Simulation summary

Q: What does rev-vdW-DF2 give for the elementary step CCHCHCCHC* → CHCCHCHC* + C* over Rh(111) in the presence of 3.0 preadsorbed I* per nm² (1.01 nm² surface supercell)?
A: The C-C distance in the transition state (breaking bond) is 2.17 Å, the magnitude of the transition state's imaginary frequency (rigid slab) is 250 cm-1, the net Bader charge on the adsorbate in the transition state is -0.77 e and the zero-point correction to the forward barrier is -0.06 eV.

Task: estimate the rev-vdW-DF2 result for CHCHCHCCHCH* → CHCHCCH* + C2H2* on Ru(10-11).
Answer: C-C distance in the transition state (breaking bond) 1.92 Å, magnitude of the transition state's imaginary frequency (rigid slab) 389 cm-1, net Bader charge on the adsorbate in the transition state -1.28 e and zero-point correction to the forward barrier -0.04 eV